Computed values

RbCdSbBr5Cl (P1)
functional: HSE06
calculated band gap: 3.84 eV